{"compound": "wurtzite GaN", "space_group": "P63mc", "system": "interstitial Ag, charge +2, spin 1/2, about Cs symmetry, nucleus: Ga with 4 N at 1.90 to 1.95 Å, 1.9 Å from the atom with the most spin", "method": "PBEsol on HSE06 geometries", "CQ(⁶⁹Ga) [MHz]": 15.5, "N↑ − N↓ in the atom's Voronoi cell [electrons]": -0.001}